Computed values

When the point defect Ru(In) in InAl₇N₈ [Cm] (an ordered alloy) is calculated with DD-RSH-CAM, the emission bandwidth at room temperature for hole capture by a center of charge 0 is 0.62 eV.

When a two-atom system of uncharged Be and La in free space (lowest electronic state found, spin-unrestricted) is calculated with scalar-relativistic r2SCAN, the ⟨S²⟩ at 0.9 Å is 0.76, the ⟨S²⟩ at 1 Å is 0.76, the ⟨S²⟩ at 1.1 Å is 0.77, the ⟨S²⟩ at 1.2 Å is 0.77, the ⟨S²⟩ at 1.3 Å is 0.77 and the ⟨S²⟩ at 1.4 Å is 0.78.